SCAN predicts that BeHg3S2Te2 [No. 160] (remark: doubtful: it includes the strain energy of another functional's geometry) has an E_f of -0.25 eV/atom.
optB88-vdW gives BaZnSi [No. 187] an E_f of -0.45 eV/atom.
HSE predicts that Sr2CaBN3 [No. 123] (remark: doubtful: it includes the strain energy of another functional's geometry) has an E_f of -0.99 eV/atom.
r²SCAN predicts that AgCNTe [No. 58] has an E_f of 0.34 eV/atom.